Calculated properties

Ta₃Mo₃Si₈ (Amm2) by r²SCAN => average distance from Ta to its 10 nearest neighbors 2.694 Å